DFT results

Task: estimate the HSE06 at r2SCAN's lattice result for interstitial C in zinc-blende SiGe [F-43m] (an ordered alloy, charge 0, C2v symmetry, local vibrational mode: the 3rd highest of 3, mostly of atoms other than the defect's C).
Answer: harmonic frequency calculated in the 64-atom host supercell with one k-point 488 cm-1

Task: estimate the PBEsol at r2SCAN's lattice result for a H_i-Be_C pair in diamond (C) (charge -1, Cs symmetry, local vibrational mode: the 2nd highest of 3).
Answer: ω_harm 1655 cm-1

Task: estimate the r2SCAN+rVV10 result for a gain peak (mostly the scissor of BH2 bonded to two Ge) in the infrared difference spectrum (after less before, reacting groups only, field normal to the surface, 20 cm-1 line width) of the step BH3(g) → BH2* + H* (at the two atoms of one dimer (bare Ge and bare Ge)) on clean Si(001)-2×1 (2.4 nm² cell) (remark: the product may have lower forms).
Answer: harmonic vibrational wavenumber ν̃ 1078 cm-1

Task: estimate the rev-vdW-DF2 result for the band of the torsion of NH3 bonded to Ga (one mode per cell) on GaN(0001), with NH2 on three in four of the top Ga atoms and NH3 on the rest (1.0 nm² cell) (remark: the slab has an unscreened polarization field).
Answer: harmonic vibrational wavenumber ν̃ 577 cm-1

Task: estimate the r2SCAN+rVV10 result for the band of the rock of CH2 bonded to C and N (mixed with the rock of CH3 bonded to C; 2 modes per cell) at the reacting site after the step O-H* + O-Hf(NEtMe)3* → (O)2Hf(NEtMe)2* + HNEtMe (earlier: Hf(NEtMe)4 binds at O-H and loses NEtMe as HNEtMe) on amorphous SiO2 with 4.1 OH/nm² (1.5 nm² per periodic cell) (remark: such values missed their lab check in r2SCAN+rVV10; one small patch, and a learned potential made the glass; the product may have lower forms).
Answer: ω_harm (intensity-weighted mean) 801 cm-1 and harmonic frequency with H replaced by D 592 cm-1

Task: estimate the ωB97X-D3(BJ) result for gaseous V(O)H (name: hydridooxovanadium).
Answer: ω_1 (harmonic, 3 modes in ascending order) 366 cm-1, ω_2 (harmonic, 3 modes in ascending order) 1115 cm-1 and ω_3 (harmonic, 3 modes in ascending order) 1644 cm-1

Task: estimate the PBEsol result for the band of the bend of OH bonded to two Hf (the lower in wavenumber of 2 such; 2 modes per cell) at the reacting site before the step O-H* + SiMe3(NMe2) → O-SiMe3* + HNMe2 on hydroxylated (-111) surface of monoclinic HfO2 with 2.3 terminal OH/nm² and 2.3 bridging OH/nm² (1.3 nm² per periodic cell) (remark: such values missed their lab check in r2SCAN+rVV10).
Answer: ω_harm (intensity-weighted mean) 1015 cm-1

Q: What does PBEsol give for the band of the antisymmetric deformation of CH3 bonded to C (2 modes per cell) at the reacting site after the step EtSH → SEt* + H* (EtSH dissociates at a bond to H) on Ru(0001) with no preadsorbed species (1.0 nm² per periodic cell) (remark: such values missed their lab check in r2SCAN+rVV10; the product may have lower forms)?
A: The ω_harm (intensity-weighted mean) is 1414 cm-1.

Task: estimate the r2SCAN+rVV10 result for the band of the torsion of CH3 bonded to N (mixed with the skeletal bend at Hf bonded to three N and O; 2 modes per cell) at the reacting site after the step O-H* + Hf(NMe2)4 → O-Hf(NMe2)3* + HNMe2 on Ge(100)-(2×1) with 0.5 ML OH and 0.5 ML H (one of each on every dimer, OH all on one side of the row) (1.3 nm² per periodic cell) (remark: the product may have lower forms).
Answer: ω_harm (intensity-weighted mean) 309 cm-1 and harmonic frequency with H replaced by D 265 cm-1

Task: estimate the PBEsol result for the band of the bend of SiH bonded to two C and Si (the higher in wavenumber of 2 such; one mode per cell) at the reacting site after the step CH3(g) + H* → CH4(g) (at a surface Si atom) on H-covered 3C-SiC(001)-2×1 (1.5 nm² per periodic cell) (remark: the product may have lower forms; less sure, as it couples to atoms that were held).
Answer: harmonic vibrational wavenumber ν̃ 709 cm-1

Q: What does PBEsol give for the band of the rock of NH2 bonded to Si (2 modes per cell) at the reacting site before the step N-H* + SiMe2(NMe2)2 → N-SiMe(NMe2)2* + CH4 on β-Si3N4(0001) with 6.0 NH2 and 6.0 NH per nm² (1.5 nm² cell) (remark: such values missed their lab check in r2SCAN+rVV10; less sure, as it couples to atoms that were held)?
A: The ω_harm (intensity-weighted mean) is 883 cm-1.

Task: estimate the r²SCAN result for interstitial H in bixbyite In2O3 [Ia-3] (charge +1, C1 symmetry, local vibrational mode: the highest of 4, mainly a stretch of O-H) (remark: rough, as the stretch pulls hard on its neighbours).
Answer: ω_harm 3292 cm-1, harmonic wavenumber with deuterium substituted for the hydrogen atom of the defect 2397 cm-1 and ¹⁸O-labelled mode wavenumber in the harmonic approximation (label replacing one ¹⁶O at 0.99 Å from the H of the defect) 3281 cm-1